DFT results

Cu1 Ir1 Sn1 Zr1 in F4̄3m was studied in r2SCAN + SOC, where its spin splitting of the valence band equals 8 meV, its conduction-band spin splitting equals 0.00 meV and its coefficient α of the linear-in-k spin splitting in the conduction band equals 0.07 eV Å.

Within r²SCAN, Y4TiIr5 in P4/mmm is found to have an ε2^inter(0.5 eV) of 94, an ε2^inter(0.75 eV) of 81, an ε2^inter(1 eV) of 53, an ε2^inter(1.25 eV) of 34, an ε2^inter(1.5 eV) of 23 and an ε2^inter(2 eV) of 14.

Within r²SCAN, MgMoRh6 in P4/mmm is found to have a second-order elastic constant C11 of 429 GPa, a second-order elastic constant C12 of 88.5 GPa, a second-order elastic constant C13 of 182 GPa, a second-order elastic constant C33 of 376 GPa, a second-order elastic constant C44 of 182 GPa and a second-order elastic constant C66 of 83.2 GPa.

HfZrAs2Te2 in Imm2 was studied in r²SCAN, where its unscreened plasma frequency equals 1.24 eV, its Fermi velocity vF (rms) equals 3.37 ×10⁵ m/s, its electrical resistivity times electron MFP equals 118 ×10⁻¹⁶ Ω m², its smallest principal plasma frequency equals 1.02 eV, its ħω_p (max) equals 1.54 eV and its electrical resistivity times electron mean free path (ρ·λ) for transport along the best axis equals 84.6 ×10⁻¹⁶ Ω m².

Within r²SCAN, C1 Hf1 N1 Ta1 in R3m is found to have a L* of 89, an a* value of -6, a b* of 26 and a chroma C* of 26.

Within r²SCAN, Ag1 Cu8 Se6 in R3̄ is found to have an ε2^inter(3 eV) of 7.9 and an ε2^inter(5 eV) of 6.8.

Al2 Cs2 O9 P2 in P1̄ was studied in r²SCAN, where its conduction-band effective mass 10° off the ac-plane normal equals 0.43 mₑ, its electron effective mass along a direction 11° from [101̄] equals 0.48 mₑ and its mn* at 33° to the bc-plane normal equals 0.49 mₑ.

Within r²SCAN, TmPdSn in Pnma is found to have a N(EF) with SOC of 0.39 per eV per atom.

Ge2 Ta1 Zr2 in P4/mbm was studied in r²SCAN, where its cell volume per atom equals 18 Å³ per atom.

magnesium gallium sulfide (MgGa₂S₄) in P4̄2m was studied in r²SCAN, where its Ga 4s electron count per atom (filled states) equals 1.0, its normalized first moment of the occupied Ga 4s projected density of states about the VBM equals -7.31 eV, its Ga 4p electron count per atom (filled states) equals 1.7, its S 3p electron count per atom (filled states) equals 4.8 and its normalized first moment of the occupied S 3p projected density of states about the VBM equals -2.12 eV.

Within r²SCAN, Cu3 Ti1 Zn4 in P4/mmm is found to have a Ti 3d electron count per atom (filled states) of 3.4, a mean energy of the filled titanium 3d states measured from the Fermi level of -1.41 eV, a Cu 3d electron count per atom (filled states) of 9.8, a mean energy of the filled copper 3d states measured from the Fermi level of -3.26 eV, a Zn 3d electron count per atom (filled states) of 10 and a mean energy of the filled zinc 3d states measured from the Fermi level of -7.53 eV.

Ba3Sr7In4 in C2/m was studied in r²SCAN, where its calculated band gap in the semiconducting spin channel equals 0.27 eV.

Ca1 P1 Pt5 in P4/mmm was studied in r²SCAN, where its reflectivity for light of wavelength 450 nm equals 57 %, its reflectivity for light of wavelength 550 nm equals 56 %, its reflectivity for light of wavelength 633 nm equals 57 % and its reflectivity for light of wavelength 650 nm equals 57 %.

Ca2 Ga7 Ni1 in P4̄m2 was studied in r²SCAN, where its cell volume per atom equals 19 Å³ per atom.

Within r²SCAN, GdBiO3 in R-3 is found to have a Gd spin moment magnitude (with SOC) of 6.82 Bohr magnetons.

Within r²SCAN, Cr1 Sc2 Si2 in C2/m is found to have a d(log moment)/d(log volume) of 1.04 and a bulk modulus (K) of 100 GPa.